First-principles data

An ordered monolayer of the silanetriol C12H28O3Si (O-H* + R-Si(OH)3 → O-Si(OH)2R* + H2O, R = dodecyl) on m-ZrO2(-111) (hydroxylated, 4.5 bridging OH per nm²) was studied in BEEF-vdW on rev-vdW-DF2 geometries (remark: not checked against measurements; the silanes aren't cross-linked; a small difference, which magnifies errors; at one density or more, includes a rearrangement of the surface; at one density or more, protons moved, so the layer isn't quite the equation's product), where its reaction energy per additional molecule as coverage goes from 2.25 to 4.51 nm⁻² (negative if favourable) equals -0.3 eV.

The etch step (*N)GeF3 + HF(g) → *NH + GeF4(g) (HF breaking the last Ge-N back bond; once the site has reacted with 2 HF; Ge in place of the reacting Si atom; the site also has a dative bond to *NH; the site also has a dative bond to *NH2) on β-Si3N4(0001) surface with 6.0 NH2 groups and 6.0 NH groups per nm² (1.50 nm² cell) was studied in HSE06-D3(BJ)//r2SCAN+rVV10 with a ωB97M-V cluster correction (remark: r2SCAN+rVV10 missed its lab check on barriers; a higher saddle may lie on the way; other bonds change too; the by-product is still bonded; the reference surface relaxed to a lower form), where its reverse activation barrier with respect to the adsorbed final state equals 1.89 eV.

A Ga atom (neighbours O at 1.81, 1.83 and 1.94 Å; H at 1.61 Å; nearest metal Ga at 3.05 Å; 1.61 Å from the defect) at an O vacancy holding two H (charge 0; as two H on metals; the missing O was bonded to 1 Ga and 2 Zn; nearest metals Ga at 1.8 Å, Zn at 2.0 Å, Zn at 2.1 Å, Zn at 2.8 Å and Zn at 3.7 Å) in amorphous Ga-Zn oxide (Ga:Zn = 1:1) was studied in r2SCAN meta-GGA (remark: not checked against measurements; a learned potential made the glass; with the core hole its sign may differ), where its Ga 1s binding energy shift without final-state effects, relative to the Ga average in the defect-free film equals 0.47 eV and its Ga 1s binding energy shift without final-state effects, relative to the same atom in the absence of the defect equals 0.72 eV.

CH3CHC adsorbed on Al-terminated D023-ZrAl3(110) was studied in rev-vdW-DF2, where its closest C(ads)–Al(surf) contact equals 1.96 angstrom, its closest C(ads)–Zr(surf) contact equals 2.49 angstrom, its longest C-C bond length in the adsorbate equals 1.51 angstrom and its longest C–H bond in the adsorbed species equals 1.11 angstrom.